compound & symmetry & case & method & remark & electron effective mass m* [m0] \\
\hline
InLi2BS4 & I-4, #82 & - & r²SCAN & - & 0.45 \\
Sr2AlNbO6 & Fm-3m & +3.6% uniaxial strain along [111], other dimensions held & GLLB-SC & - & 1.25 \\
ordered Mg0.75Hg0.25S & P-43m, #215 & - & HSE06 & - & 0.23 \\
Al4GaP2As3 & I-4m2, #119 & - & PBEsol+D3(BJ) & doubtful & 0.32 \\
KLi2ICl2 & I-42m, #121 & lattice parameters set to Li2TlICl2 values & rMS-RPBEl & - & 0.46 \\
Al3InSbAs3 & P3m1, #156 & under biaxial strain of +2% in the (0001) plane, other dimensions fixed & PBEsol & doubtful: the gap is so narrow that the bands may be inverted & 0.06 \\
MgPb2ZnTe4 & Pmm2 & - & r²SCAN & - & 0.30 \\
Sr3SiN3 & R-3, #148 & - & SCAN & - & 1.70 \\